{"formula": "trigonal Mo2Mg4O9", "sg": "P-3c1, No. 165", "xc": "DFT (r2SCAN)", "density ρ [g/cm3]": 4.59, "energy above the convex hull of competing phases [meV/atom]": 80, "cohesive energy per atom [eV per atom]": 5.46}
{"formula": "trigonal Sc6O", "sg": "P-31m, No. 162", "xc": "DFT (r2SCAN)", "density ρ [g/cm3]": 3.24, "energy above the convex hull of competing phases [meV/atom]": 17, "cohesive energy per atom [eV per atom]": 4.76, "electronic density of states at the Fermi level N(EF) [per eV per atom]": 0.78}
{"formula": "tetragonal Al5CoMn", "sg": "P4/mmm, No. 123", "xc": "DFT (r2SCAN)", "density ρ [g/cm3]": 4.01, "energy above the convex hull of competing phases [meV/atom]": 47, "cohesive energy per atom [eV per atom]": 3.98, "electronic density of states at the Fermi level N(EF) [per eV per atom]": 0.28}
{"formula": "BaSr3Sn4O12", "sg": "Pm", "xc": "DFT (r2SCAN)", "density ρ [g/cm3]": 6.57, "energy above the convex hull of competing phases [meV/atom]": 10, "cohesive energy per atom [eV per atom]": 5.19}
{"formula": "InHf3C2 MAX phase", "xc": "DFT (r2SCAN)", "density ρ [g/cm3]": 11.74, "cohesive energy per atom [eV per atom]": 7.05, "electronic density of states at the Fermi level N(EF) [per eV per atom]": 0.232}
{"formula": "pyrochlore Ru2Nd2O7", "case": "spin polarisation off", "xc": "DFT (r2SCAN)", "density ρ [g/cm3]": 7.23, "electronic density of states at the Fermi level N(EF) [per eV per atom]": 0.833}
{"formula": "BaCa3", "sg": "P63/mmc", "xc": "r2SCAN+rVV10", "density ρ [g/cm3]": 2.23, "energy above the convex hull of competing phases [meV/atom]": -5, "cohesive energy per atom [eV per atom]": 2.22}
{"formula": "Mg2ZnO3", "sg": "P-3m1", "xc": "DFT (r2SCAN)", "density ρ [g/cm3]": 4.75, "energy above the convex hull of competing phases [meV/atom]": 34, "cohesive energy per atom [eV per atom]": 4.73}
{"formula": "hexagonal GaAuLi", "sg": "P63/mmc, No. 194", "xc": "DFT (r2SCAN)", "density ρ [g/cm3]": 9.42, "energy above the convex hull of competing phases [meV/atom]": -42, "cohesive energy per atom [eV per atom]": 3.11, "electronic density of states at the Fermi level N(EF) [per eV per atom]": 0.27}
{"formula": "tetragonal AlCsTe2", "sg": "I4/mcm, No. 140", "xc": "r2SCAN+rVV10", "density ρ [g/cm3]": 4.70, "energy above the convex hull of competing phases [meV/atom]": 21, "cohesive energy per atom [eV per atom]": 3.35}
{"formula": "orthorhombic Nb2Ta3B6", "sg": "Cmmm, No. 65", "xc": "DFT (r2SCAN)", "density ρ [g/cm3]": 11.20, "energy above the convex hull of competing phases [meV/atom]": 11, "cohesive energy per atom [eV per atom]": 7.53, "electronic density of states at the Fermi level N(EF) [per eV per atom]": 0.24}
{"formula": "Ca3Cu3Ga8", "sg": "Immm", "xc": "r2SCAN+rVV10", "density ρ [g/cm3]": 5.87, "energy above the convex hull of competing phases [meV/atom]": 22, "cohesive energy per atom [eV per atom]": 3.52, "electronic density of states at the Fermi level N(EF) [per eV per atom]": 0.25}
{"formula": "rhombohedral MoIn6O12", "sg": "R-3, No. 148", "xc": "DFT (r2SCAN)", "density ρ [g/cm3]": 6.94, "energy above the convex hull of competing phases [meV/atom]": 32, "cohesive energy per atom [eV per atom]": 4.72}
{"formula": "tetragonal Zn9Ni2Sm", "sg": "I41/amd, No. 141", "xc": "DFT (r2SCAN)", "density ρ [g/cm3]": 8.10, "energy above the convex hull of competing phases [meV/atom]": -8, "electronic density of states at the Fermi level N(EF) [per eV per atom]": 0.57}
{"formula": "monoclinic Mg11BaLi", "sg": "C2/m, No. 12", "xc": "r2SCAN+rVV10", "density ρ [g/cm3]": 2.10, "energy above the convex hull of competing phases [meV/atom]": 19, "cohesive energy per atom [eV per atom]": 1.88, "electronic density of states at the Fermi level N(EF) [per eV per atom]": 0.47}
{"formula": "monoclinic Pb3Na2S4", "sg": "C2/m, No. 12", "xc": "r2SCAN+rVV10", "density ρ [g/cm3]": 5.44, "energy above the convex hull of competing phases [meV/atom]": 40, "cohesive energy per atom [eV per atom]": 3.48}
{"formula": "BaCrTeO6", "sg": "C2", "xc": "r2SCAN+U", "density ρ [g/cm3]": 5.16, "energy above the convex hull of competing phases [meV/atom]": 19}
{"formula": "orthorhombic Ir3Y2Si4", "sg": "Cmce, No. 64", "xc": "DFT (r2SCAN)", "density ρ [g/cm3]": 9.84, "energy above the convex hull of competing phases [meV/atom]": 115, "cohesive energy per atom [eV per atom]": 6.36, "electronic density of states at the Fermi level N(EF) [per eV per atom]": 0.39}
{"formula": "trigonal AuPdSb2", "sg": "P-3m1, No. 164", "xc": "DFT (r2SCAN)", "density ρ [g/cm3]": 10.20, "energy above the convex hull of competing phases [meV/atom]": 28, "cohesive energy per atom [eV per atom]": 3.37, "electronic density of states at the Fermi level N(EF) [per eV per atom]": 0.39}
{"formula": "monoclinic CdTl2Cl8", "sg": "C2/m, No. 12", "xc": "r2SCAN+rVV10", "density ρ [g/cm3]": 4.50, "energy above the convex hull of competing phases [meV/atom]": 15, "cohesive energy per atom [eV per atom]": 2.56}
{"formula": "fcc La", "experimental value": "density = 6.18 g/cm³ (fcc); La (P63/mmc): cohesive energy = 4.491 eV per atom", "xc": "DFT (r2SCAN)", "density ρ [g/cm3]": 6.24, "energy above the convex hull of competing phases [meV/atom]": 12, "cohesive energy per atom [eV per atom]": 3.92, "electronic density of states at the Fermi level N(EF) [per eV per atom]": 1.97}
{"formula": "monoclinic Hf3CS3", "sg": "P21/m, No. 11", "xc": "DFT (r2SCAN)", "density ρ [g/cm3]": 8.64, "energy above the convex hull of competing phases [meV/atom]": 12, "cohesive energy per atom [eV per atom]": 6.69, "electronic density of states at the Fermi level N(EF) [per eV per atom]": 0.19}
{"formula": "Hf2TaMn3", "sg": "P-3m1", "xc": "DFT (r2SCAN)", "density ρ [g/cm3]": 12.87, "energy above the convex hull of competing phases [meV/atom]": 141, "cohesive energy per atom [eV per atom]": 5.07, "electronic density of states at the Fermi level N(EF) [per eV per atom]": 0.84}
{"formula": "monoclinic Zn3Ni3As4O16", "sg": "P21/c, No. 14", "xc": "r2SCAN+U", "density ρ [g/cm3]": 4.95, "energy above the convex hull of competing phases [meV/atom]": 49}